| formula | space group | case | theory | remark | highest optical phonon frequency at Γ [cm⁻¹] |
|---|---|---|---|---|---|
| Zr3TiO8 | P-43m | +1.6% biaxial strain in the (001) plane, other dimensions held | DFT-r2SCAN | without LO-TO splitting | 724 |